First-principles data

When Sn for Si in plane 1 (site 1, with 3 Ti, 2 Ge and 1 Si as neighbours) at a contact of amorphous Ti0.62(Si,Ge)0.38 on Si0.5Ge0.5, sample 3 is calculated with a tunnelling model on HSE06 with spin–orbit coupling, the log10 of the contact resistivity in Ω cm² is -8.82.
When Se substituting for Si in plane 2 (site 2, 4 Si neighbors) at the a-Ni0.50Si0.50/Si interface, sample 4 is calculated with a tunnelling model on r2SCAN (our DFT code, on VASP's structure), the log10 of the contact resistivity in Ω cm² is -9.33.
When Ga for Ge in the film (site 15, with 6 Ti, 1 Ge and 1 Si as neighbours) at a contact of amorphous Ti0.50(Si,Ge)0.50 on Si0.5Ge0.5, wide sample 3 is calculated with a tunnelling model on HSE06 with spin–orbit coupling, the log10 of the contact resistivity in Ω cm² is -8.82.
We ran a tunnelling model on r2SCAN (VASP, relaxed, spin orbit: False) on the In-on-Si substitution with 3 Ti and 3 Si neighbours in the film of the a-Ti0.50Si0.50-on-Si contact (site 1, sample 15) and found that its log10 of the contact resistivity in Ω cm² is -8.95.